Calculated properties

H at the Σ9 (114)[1-10] symmetric tilt grain boundary in fcc Ir, interstitial, 3.19 solute atoms per nm² by r2SCAN (remark: a lower structure may exist) → minimum H-Ir distance 1.74 Å, net Bader charge of the H solute atom -0.08 e, change in grain boundary normal expansion with respect to the clean boundary 0.06 Å